formula & symmetry & case & theory & result \\
\hline
K4MnCu3F12 & Cmmm & - & PBE+U & volume 14.1 Å³/atom \\
hexagonal BiPd & No. 194 & +0.8% uniaxial strain along [1-100] & DFT-PBEsol & density of states within about 0.2 eV of the Fermi level 0.484 states/eV per atom; mean Fermi velocity 8.481 10⁵ m/s; energy relative to the unstrained cell 0.232 meV/atom; uniaxial stress, positive in tension 0.402 GPa \\